According to RPBE, MnP-type NiSi with Ni substituted on Si sites at the (111) twin boundary (areal concentration: one antisite defect in every 1.14 nm²) (remark: not checked against measurements; a lower, rearranged form isn't counted; the cut leaves faces that lie above the crystal's plain ones) has an E_seg(free surface) − E_seg(interface) per antisite atom in the Rice-Wang model, with E_seg negative if bound and the most stable site on either fracture surface of 0.30 eV. At the r²SCAN level, Si substituting for Mo at the coincidence interface of tetragonal MoSi2(110) with Ti-terminated TiN(111) (one antisite atom per 0.71 nm², matched at 4:9 surface cells, rotated by 0.1°, TiN strained by 0.9% and 0.6%) (remark: this method missed its lab check; an idealized interface, with no sites tried inside the TiN; the conductor would break within itself first) shows a Rice–Wang strengthening energy per antisite atom on the TiN fracture surface (positive if strengthening, negative if embrittling) of -0.48 eV and a ΔW_sep per area (antisite on the TiN fracture surface) of -0.11 J/m².